Simulation summary

wurtzite AlN doped with 8.33% Y on the cation sites, (0001) layer, +2% biaxial strain, one quasi-random Al$_{44}$Y$_4$N$_{48}$ structure, lowest polarization-inversion path found with no constraint on the path, 48 formula units; DFT-PBEsol (remark: not checked against measurements); activation barrier for ferroelectric switching: 63.2 meV per formula unit
diamond cubic Si [Fd-3m], S on Si's site next to Se on Si's site, charge +1, spin 1/2, about C3v symmetry, nucleus: Si with 4 Si at 2.35 to 2.37 Å, 5.9 Å from the atom with the most spin, mean of 6 alike; DD-PBE0 on HSE06 geometries (remark: probably depends on the cell's size; sensitive to the k-mesh); spin density integrated over the atom's Voronoi cell: 0.007 electrons
amorphous phase of As$_2$Se$_3$, reaction As-As + HF → As-F + H-As of one molecule with one As-As bond, at one 2.51 Å bond picked as typical, with the attacked As bonded to 2 Se and 1 As, and the leaving As to 2 Se and 1 As at angles of 94° and 101° to the bond, with the molecule beside it, before it reacts; r2SCAN+rVV10 (remark: a learned potential made the glass); As(attacked)–As(leaving) distance: 2.52 angstrom; r(As_attacked–F_molecule): 3.78 angstrom; distance between the F of the molecule and the transferred H: 0.97 angstrom; distance of the transferred hydrogen atom from the leaving arsenic atom: 3.47 angstrom
α-cristobalite SiO2(101) with 4.9 single silanols per nm², loss peak (mostly the free O-H stretch of hydrogen-bonded OH2 bonded to Y) in the infrared difference spectrum (after less before, reacting groups only, field normal to the surface, 20 cm-1 line width) of the step Y-O-H* + HfCl4 → Y-O-HfCl3* + HCl (earlier: YCp3 binds at O-H and loses Cp as CpH, then H2O replaces the grafted group's Cp with OH, releasing CpH (twice)), 1.6 nm² cell; r2SCAN+rVV10 (remark: not checked against measurements; one OH had gained or lost an atom beforehand, which the equation doesn't show; noisy force constants; the product may have lower forms); loss of infrared intensity per cell, expressed as that of a single line of equal height: 55 km/mol
cubic-phase TaN (100) surface, bare before adsorption, with 1.3 × 10¹⁴ H atoms/cm² adsorbed, 0.77 nm² supercell; r2SCAN+rVV10 (remark: the starting surface has a lower form); Q$_{Bader}$ (mean, before modification) of surface Ta that ends up bonded to 1 added H: 1.90 e; final-state mean Bader charge of surface tantalum bonded to 1 added H: 2.04 e; mean Ta–N back-bond length before modification, for back bonds that stay intact, surface Ta bonded to 1 of the added H: 2.189 angstrom; mean Ta–N back-bond length after modification, intact back bonds of surface Ta bonded to 1 added H: 2.235 angstrom
3C-SiC [F-43m], Pt on Si's site, net spin 1 μB at charge +1 and 2 μB at charge 0; DD-r2SCAN (remark: the spin is unsure); (0/+) defect level above the top of the valence band: 1.33 eV; (0/+) defect level below the bottom of the conduction band: 1.27 eV
clean (110) face of GeO$_2$ in the tetragonal rutile structure, etch step CF3I(g) → CF3 (on 1 O) + I (on 1 Ge) (CF3I breaking its C-I bond), cell area 1.07 nm²; transition-state theory on HSE06-D3(BJ)//r2SCAN+rVV10 (remark: not checked against measurements; sensitive to the slab's thickness); log10 of the elementary-step rate per free surface site in s⁻¹ from the gas at p = 1 Torr and T = 250 °C: -10.6; log10 of the elementary-step rate per free surface site in s⁻¹ from the gas at p = 1 Torr and T = 600 °C: -5.7; common logarithm of the rate coefficient in s⁻¹ for crossing the barrier from the adsorbed state at 25 °C: -19.9; common logarithm of the rate coefficient in s⁻¹ for crossing the barrier from the adsorbed state at 250 °C: -5.9; common logarithm of the rate coefficient in s⁻¹ for crossing the barrier from the adsorbed state at 600 °C: 1.5
α-GaN, Ca$_{Ga}$–F$_{N}$ complex, charge -1, atom: Ca with 1 F at 2.14 Å and 3 N at 2.21 to 2.26 Å, part of the defect; HSE06 ΔSCF on r2SCAN geometries (remark: such values missed their lab check, which had only other elements); Ca 2p XPS chemical shift vs. Ca on the Ga site (q = -1): 0.37 eV